Computed values

θ-TaN(0001) (full NH layer at the lattice positions of the next N), reaction Mo(CO)6 → Mo(CO)5* + CO, 0.89 nm² slab cell, gas phase at 10 Pa
functional: transition-state theory on r2SCAN+rVV10
remark: this method missed its lab check on sticking probabilities; a product has no bond to the surface, and might desorb; a structure isn't fully relaxed
log10(r_net / s⁻¹) per site at 150 °C, competing reactions neglected: -10.3
log10(r_net / s⁻¹) per site at 250 °C, competing reactions neglected: -8.1
log10(r_net / s⁻¹) per site at 350 °C, competing reactions neglected: -6.6
log10(r_net / s⁻¹) per site at 450 °C, competing reactions neglected: -5.4

amorphous WO3 with 4.1 OH per nm² (a model of tungsten's native oxide), reaction [C2H5O]* + MoCl5 → Cl* + [C2H5O]MoCl4 at a full inhibitor layer of ethanol (bound by EtOH + OH* → C2H5O* + H2O; 3.4 per nm²), 1.46 nm² cell, gas at 10 Pa
functional: transition-state theory on optB88-vdW//r2SCAN+rVV10
remark: not checked against measurements; a higher saddle may lie on the way; an unconfirmed saddle; one patch of a glass that a learned potential made; with estimated vibrations
log10(r_net / s⁻¹) per site at 250 °C, competing reactions neglected: -7.6
log10(r_net / s⁻¹) per site at 400 °C, competing reactions neglected: -6.0
log10(r_net / s⁻¹) per site at 550 °C, competing reactions neglected: -4.9

OH-terminated amorphous Al2O3 (7.2 OH nm⁻²), reaction [C5H7O2]* + WCl5 → Cl* + [C5H7O2]WCl4* at a full inhibitor layer of acetylacetone (enol) (bound by Hacac + OH* → C5H7O2* + H2O; 3.6 per nm²), less one molecule per cell,, 1.11 nm² slab cell, gas phase at 10 Pa
functional: transition-state theory on rev-vdW-DF2//r2SCAN+rVV10
remark: not checked against measurements; a surface atom is drawn up, over an unknown barrier; from a constrained structure, not a true saddle; includes a rearrangement of the surface; one patch of a glass that a learned potential made; the product can fall back, so it assumes a further step that takes 1 s; the slab has a lower form; with estimated vibrations
log10(r_net / s⁻¹) per site at 250 °C, competing reactions neglected: -2.5
log10(r_net / s⁻¹) per site at 400 °C, competing reactions neglected: -5.1
log10(r_net / s⁻¹) per site at 550 °C, competing reactions neglected: -6.7

pristine W(110), reaction Hf(NMe2)4 → Hf(NMe2)3* + NMe2* (Hf(NMe2)4 = tetrakis(dimethylamido)hafnium) at a full inhibitor layer of octylphosphonic acid (bound by OctPO3H2 → PC8H18O3* + ½ H2; 5.4 per nm²), less one molecule per cell,, 1.48 nm² slab cell, gas phase at 10 Pa
functional: transition-state theory on rev-vdW-DF2//r2SCAN+rVV10
remark: not checked against measurements; a surface atom is drawn up, over an unknown barrier; from a constrained structure, not a true saddle; the final products' energy is unknown; the inhibitors move aside, over an unknown barrier; the reference layer relaxed to a lower form; with estimated vibrations
log10(r_net / s⁻¹) per site at 150 °C, competing reactions neglected: -125.1
log10(r_net / s⁻¹) per site at 250 °C, competing reactions neglected: -102.6
log10(r_net / s⁻¹) per site at 350 °C, competing reactions neglected: -87.2

OH-terminated amorphous SiO2 (4.1 OH nm⁻²), reaction Ru(tmm)(CO)3 → Ru(tmm)(CO)2* + CO (Ru(tmm)(CO)3 = tricarbonyl(trimethylenemethane)ruthenium) at a full inhibitor layer of (dimethylamino)dimethyl(octyl)silane (bound by SiMe2(nOct)(NMe2) + H* → SiC10H23* + C2H7N; 2.8 per nm²), 1.45 nm² slab cell, gas phase at 10 Pa
functional: transition-state theory on optB88-vdW//r2SCAN+rVV10
remark: not checked against measurements; from a constrained structure, not a true saddle; one patch of a glass that a learned potential made; the final products' energy is unknown; the slab has a lower form; with estimated vibrations
log10(r_net / s⁻¹) per site at 150 °C, competing reactions neglected: -43.1
log10(r_net / s⁻¹) per site at 250 °C, competing reactions neglected: -35.2
log10(r_net / s⁻¹) per site at 350 °C, competing reactions neglected: -29.8

pristine TiN(100), reaction [C6H6O3P]* + Ru(tmm)(CO)3 → [C6H6O3P]Ru(tmm)(CO)2* + CO (Ru(tmm)(CO)3 = tricarbonyl(trimethylenemethane)ruthenium) at a full inhibitor layer of phenylphosphonic acid (bound by PhPO3H2 → PC6H6O3* + ½ H2; 4.5 per nm²), 1.78 nm² slab cell, gas phase at 10 Pa
functional: transition-state theory on r2SCAN+rVV10
remark: not checked against measurements; from a constrained structure, not a true saddle; its electronic state is in doubt; the final products' energy is unknown; with estimated vibrations
log10(r_net / s⁻¹) per site at 150 °C, competing reactions neglected: -64.9
log10(r_net / s⁻¹) per site at 250 °C, competing reactions neglected: -53.0
log10(r_net / s⁻¹) per site at 350 °C, competing reactions neglected: -44.8

hydroxylated monoclinic ZrO2(-111), with 4.5 bridging OH per nm², carrying the product of Ru(dmbd)(CO)3 → Ru(dmbd)(CO)2* + CO, reaction Ru(dmbd)(CO)2* + H2 → Ru(dmbd)(CO)2(H2) (which leaves the surface), 1.33 nm² slab cell, gas phase at 10 Pa
functional: transition-state theory on HSE06-D3(BJ)//r2SCAN+rVV10
remark: not checked against measurements
log10(r_net / s⁻¹) per site at 150 °C, competing reactions neglected: -3.1
log10(r_net / s⁻¹) per site at 250 °C, competing reactions neglected: -1.6
log10(r_net / s⁻¹) per site at 350 °C, competing reactions neglected: -0.6
log10(r_net / s⁻¹) per site at 450 °C, competing reactions neglected: 0.2

OH-terminated amorphous HfO2 (6.7 OH nm⁻²), reaction O-H* + LaCp3 → O-La(C5H5)2* + CpH (LaCp3 = tris(cyclopentadienyl)lanthanum) at a full inhibitor layer of butanethiol (bound by BuSH + OH* → C4H9S* + H2O; 3.3 per nm²), less one molecule per cell,, 1.19 nm² slab cell, gas phase at 10 Pa
functional: transition-state theory on ωB97M-V//r2SCAN+rVV10
remark: not checked against measurements; one patch of a glass that a learned potential made; with estimated vibrations
log10(r_net / s⁻¹) per site at 150 °C, competing reactions neglected: 1.1
log10(r_net / s⁻¹) per site at 250 °C, competing reactions neglected: 3.4
log10(r_net / s⁻¹) per site at 350 °C, competing reactions neglected: 3.2

pristine Cu(111), reaction [C2H3O2]* + HfCp2Me2 → Me* + [C2H3O2]Hf(C5H5)2Me* (HfCp2Me2 = bis(cyclopentadienyl)dimethylhafnium) at a full inhibitor layer of acetic acid (bound by AcOH → C2H3O2* + ½ H2; 6.7 per nm²), 1.48 nm² slab cell, gas phase at 10 Pa
functional: transition-state theory on r2SCAN+rVV10
remark: not checked against measurements; a product has no bond to the surface, and might desorb; with estimated vibrations
log10(r_net / s⁻¹) per site at 150 °C, competing reactions neglected: -19.1
log10(r_net / s⁻¹) per site at 250 °C, competing reactions neglected: -15.9
log10(r_net / s⁻¹) per site at 350 °C, competing reactions neglected: -13.6

amorphous MoO3 with 4.1 OH per nm² (a model of molybdenum's native oxide), carrying the product of O-H* + Ru(EtCp)(dmpd) → O-Ru(EtCp)* + Hdmpd, reaction Ru(EtCp)* + H2 → RuH* + EtCpH, 1.46 nm² cell, gas at 10 Pa
functional: transition-state theory on rev-vdW-DF2//r2SCAN+rVV10
remark: not checked against measurements; from a constrained structure, not a true saddle; one patch of a glass that a learned potential made; the precursor's own reaction is doubtful; with estimated vibrations
log10(r_net / s⁻¹) per site at 150 °C, competing reactions neglected: -18.2
log10(r_net / s⁻¹) per site at 250 °C, competing reactions neglected: -13.3
log10(r_net / s⁻¹) per site at 350 °C, competing reactions neglected: -9.9
log10(r_net / s⁻¹) per site at 450 °C, competing reactions neglected: -7.6

disordered RuO2 layer on Ru(0001), with 3.8 OH per nm² (a model of ruthenium's native oxide), reaction RuCpEt(CO)2 → C9H9O2Ru* + H* (by C-H scission; RuCpEt(CO)2 = dicarbonyl(cyclopentadienyl)(ethyl)ruthenium), 1.57 nm² cell, gas at 10 Pa
functional: transition-state theory on r2SCAN+rVV10
remark: this method missed its lab check on sticking probabilities; one patch of a glass that a learned potential made; the product can fall back, so it assumes a further step that takes 1 s
log10(r_net / s⁻¹) per site at 150 °C, competing reactions neglected: 3.0
log10(r_net / s⁻¹) per site at 250 °C, competing reactions neglected: 0.7
log10(r_net / s⁻¹) per site at 350 °C, competing reactions neglected: -1.7
log10(r_net / s⁻¹) per site at 450 °C, competing reactions neglected: -3.5

silicon (100)-(2×1) surface in which every dimer carries one NH2 group and one hydrogen atom (NH2 always on the same side of the row), reaction Ru(tmm)(CO)3 → Ru(tmm)(CO)2* + CO (Ru(tmm)(CO)3 = tricarbonyl(trimethylenemethane)ruthenium), 1.18 nm² slab cell, gas phase at 10 Pa
functional: transition-state theory on rev-vdW-DF2//r2SCAN+rVV10
remark: this method missed its lab check on sticking probabilities
log10(r_net / s⁻¹) per site at 150 °C, competing reactions neglected: -15.2
log10(r_net / s⁻¹) per site at 250 °C, competing reactions neglected: -12.3
log10(r_net / s⁻¹) per site at 350 °C, competing reactions neglected: -10.3
log10(r_net / s⁻¹) per site at 450 °C, competing reactions neglected: -8.8

Mo(110) with a (2×1) overlayer of 0.5 ML O in threefold hollow sites, reaction HfCl4 → HfCl3* + Cl* at a full inhibitor layer of (dimethylamino)trimethylsilane (bound by SiMe3(NMe2) → SiC3H9* + C2H6N*; 1.1 per nm²), less one molecule per cell,, 1.82 nm² slab cell, gas phase at 10 Pa
functional: transition-state theory on r2SCAN+rVV10
remark: not checked against measurements; from a constrained structure, not a true saddle; the product can fall back, so it assumes a further step that takes 1 s; with estimated vibrations
log10(r_net / s⁻¹) per site at 150 °C, competing reactions neglected: 3.4
log10(r_net / s⁻¹) per site at 250 °C, competing reactions neglected: 2.8
log10(r_net / s⁻¹) per site at 350 °C, competing reactions neglected: 2.3

pristine Ru(0001), reaction Hf(NMe2)4 → C8H23HfN4* + H* (by C-H scission; Hf(NMe2)4 = tetrakis(dimethylamido)hafnium) at a full inhibitor layer of (dimethylamino)dimethyl(octyl)silane (bound by SiMe2(nOct)(NMe2) → SiC12H28N* + ½ H2; 1.9 per nm²), less one molecule per cell,, 1.57 nm² slab cell, gas phase at 10 Pa
functional: transition-state theory on optB88-vdW//r2SCAN+rVV10
remark: not checked against measurements; an unconfirmed saddle; assumes that the H is carried off; the inhibitors move aside, over an unknown barrier; the reference layer relaxed to a lower form; with estimated vibrations
log10(r_net / s⁻¹) per site at 150 °C, competing reactions neglected: 0.4
log10(r_net / s⁻¹) per site at 250 °C, competing reactions neglected: -1.0
log10(r_net / s⁻¹) per site at 350 °C, competing reactions neglected: -1.8

H/Si0.5Ge0.5(100)-(2×1) (two H per dimer, one on each atom), reaction Ge-H* + MoO2Cl2 → Ge-Cl* + MoHO2Cl, 1.22 nm² slab cell, gas phase at 10 Pa
functional: transition-state theory on r2SCAN+rVV10
remark: this method missed its lab check on sticking probabilities; one random arrangement of the alloy
log10(r_net / s⁻¹) per site at 150 °C, competing reactions neglected: -6.5
log10(r_net / s⁻¹) per site at 250 °C, competing reactions neglected: -5.3
log10(r_net / s⁻¹) per site at 350 °C, competing reactions neglected: -4.5
log10(r_net / s⁻¹) per site at 450 °C, competing reactions neglected: -3.9

hydroxylated hexagonal La2O3(0001) slab with a surface OH concentration of 10.0 nm⁻², reaction O-H* + Ru(dmbd)(CO)3 → O-Ru(CO)3(dmbd·H)* (Ru(dmbd)(CO)3 = tricarbonyl(2,3-dimethylbutadiene)ruthenium), 1.20 nm² slab cell, gas phase at 10 Pa
functional: transition-state theory on r2SCAN+rVV10
remark: this method missed its lab check on sticking probabilities; a lower path may exist; other bonds change too; the product can fall back, so it assumes a further step that takes 1 s; the slab has a lower form; the surface has many forms, and lower ones may exist; with estimated vibrations
log10(r_net / s⁻¹) per site at 150 °C, competing reactions neglected: -21.6
log10(r_net / s⁻¹) per site at 250 °C, competing reactions neglected: -20.6
log10(r_net / s⁻¹) per site at 350 °C, competing reactions neglected: -20.0
log10(r_net / s⁻¹) per site at 450 °C, competing reactions neglected: -19.5

hydroxylated wurtzite ZnO(0001), with 5.6 bridging OH per nm², reaction Ru(tmm)(CO)3 → RuC7H6O3* (in which the surface's O-H bond parts; Ru(tmm)(CO)3 = tricarbonyl(trimethylenemethane)ruthenium) at a full inhibitor layer of (dimethylamino)trimethylsilane (bound by SiMe3(NMe2) + H* → SiC3H9* + C2H7N; 2.8 per nm²), 1.44 nm² cell, gas at 10 Pa
functional: transition-state theory on HSE06-D3(BJ)//r2SCAN+rVV10
remark: not checked against measurements; the polar slab has an unscreened field; the product can fall back, so it assumes a further step that takes 1 s; with estimated vibrations
log10(r_net / s⁻¹) per site at 150 °C, competing reactions neglected: -27.8
log10(r_net / s⁻¹) per site at 250 °C, competing reactions neglected: -25.4
log10(r_net / s⁻¹) per site at 350 °C, competing reactions neglected: -23.8

wurtzite CoO(0001) with 5.7 bridging OH per nm² (a model of cobalt's native oxide), reaction O-H* + Ru(tmm)(CO)3 → O-Ru(CO)3(tmm·H)* (Ru(tmm)(CO)3 = tricarbonyl(trimethylenemethane)ruthenium) at a full inhibitor layer of butanethiol (bound by BuSH + OH* → C4H9S* + H2O; 5.7 per nm²), less one molecule per cell,, 1.40 nm² cell, gas at 10 Pa
functional: transition-state theory on r2SCAN+rVV10
remark: not checked against measurements; a higher saddle may lie on the way; from a constrained structure, not a true saddle; other bonds change too; with estimated vibrations
log10(r_net / s⁻¹) per site at 150 °C, competing reactions neglected: -30.8
log10(r_net / s⁻¹) per site at 250 °C, competing reactions neglected: -25.0
log10(r_net / s⁻¹) per site at 350 °C, competing reactions neglected: -21.5

bare Co(0001), reaction Hf(NMe2)4 → C8H23HfN4* + H* (by C-H scission; Hf(NMe2)4 = tetrakis(dimethylamido)hafnium) at a full inhibitor layer of butylphosphonic acid (bound by BuPO3H2 → PC4H10O3* + ½ H2; 5.4 per nm²), less one molecule per cell,, 1.47 nm² cell, gas at 10 Pa
functional: transition-state theory on r2SCAN+rVV10
remark: not checked against measurements; from a constrained structure, not a true saddle; the final products' energy is unknown; with estimated vibrations
log10(r_net / s⁻¹) per site at 150 °C, competing reactions neglected: -45.8
log10(r_net / s⁻¹) per site at 250 °C, competing reactions neglected: -38.1
log10(r_net / s⁻¹) per site at 350 °C, competing reactions neglected: -32.8